Calculated properties

We ran r2SCAN+rVV10 on O/H:Ge(100)-(2×1) (one H on every dimer atom, 0.8 O nm⁻²) (cell area 1.28 nm²) (remark: from a provisional projection) and found that its average ICOHP per O–Ge bond, added O bound to 1 Ge and 1 H is -7.03 eV, its avg. O–Ge ICOBI, added O coordinated by 1 Ge and 1 H atoms is 0.81, its O–H ICOHP averaged over added O coordinated to 1 Ge and 1 H is -9.10 eV and its mean O–H ICOBI bond order of added O atoms bonded to 1 Ge and 1 H is 0.82.